First-principles data

## NH₂/NH-terminated amorphous Si₃N₄ (4.3 NH₂/nm², 4.3 NH/nm²), reaction N-H* + MoCl5 → N-MoCl4* + HCl at a full inhibitor layer of octylphosphonic acid (bound by OctPO3H2 + NH2* → PC8H18O3* + NH3; 4.3 per nm²), supercell area 1.16 nm², p_gas = 10 Pa
transition-state theory on r²SCAN+rVV10 results
remark: not checked against measurements; from a constrained structure, not a true saddle; its edge-sharing tetrahedra may be unusually reactive; one patch of a glass that a learned potential made; other bonds change too; the slab has a lower form; with estimated vibrations
log10 of the prefactor of the reaction from the adsorbed state in s⁻¹ at 400 °C: 10.7
base-10 logarithm of the unimolecular rate constant from the adsorbed state in s⁻¹ at 400 °C: -23.7

## a Ge dangling bond (backed by three Ge) near the interface of SiO2 on Ge(001), 0.7 Å into the Ge from interface 1, total charge +1, reaction: Ge-H + H in a bond of the channel → bare Ge + H2
r2SCAN results
remark: one path at one site in one model; not checked against measurements
ΔE‡ (forward): 0.88 eV
reverse barrier: 0.70 eV
ΔE = E_final − E_initial: 0.18 eV

## rocksalt-structured GaN with 16.7% of its cation sites taken by Zn and 16.7% by Si, stress-free, Ga₃₂Zn₈Si₈N₄₈ SQS supercell, one configuration
r²SCAN+rVV10 results
average effective coordination number of N: 5.4
mean interatomic distance from N to its bonded neighbors: 2.057 Å

## α-Al₂O₃(0001) hydroxylated to 15.3 bridge-bonded OH per nm², ordered monolayer of the aminosilane C8H21NSi (O-H* + R-SiMe2(NMe2) → O-SiMe2R* + HNMe2, R = butyl)
r²SCAN+rVV10 on rev-vdW-DF2 geometries results
remark: not checked against measurements; a small difference, which magnifies errors
incremental reaction energy per added molecule (2.04 → 2.56 nm⁻², negative if exothermic): -0.7 eV
incremental reaction energy per added molecule (2.56 → 3.41 nm⁻², negative if exothermic): 2.6 eV

## RuSi (Pm3̄m), free-standing 1.9 nm thick (100) film, 13 atomic layers, symmetric Si termination
PBEsol on rescaled r²SCAN geometries results
remark: this method missed its lab check on elements' work functions
Φ: 5.43 eV

## Sn_Co in FM Co(0001) (site depth 1.9 Å)
r²SCAN+rVV10 on rescaled rev-vdW-DF2 geometries results
remark: the same calculation in rev-vdW-DF2 missed its lab check on pure metals
substitution energy (Sn taken from solid α-Sn, Co returned to ferromagnetic solid Co): 1.24 eV
energy change on moving the impurity to this site from an equivalent site 4.0 Å below the surface: 0.26 eV

## α-AlF₃ (R3̄c), H(F) defect, each chemical potential set to the energy per atom of the pure element
r²SCAN with HSE06 band edges results
remark: not checked against measurements
formation energy (EF = Eg/2): 5.24 eV
ground-state defect charge for EF − EV = Eg/2: 0.00 e

## a W vacancy in a stack of orthorhombic Hf0.5Zr0.5O2 between W(001) electrodes, in the electrode's outer plane at interface 1, at a site bonded to 2 Hf + 8 W, 7.5×10¹³ per cm²
HSE06 results
remark: one site in one model; the defect moves or rebonds away from this site; a hybrid's energy for a metal is a doubtful reference; not checked against measurements
formation energy at the electrode's Fermi level (against bcc W): 0.76 eV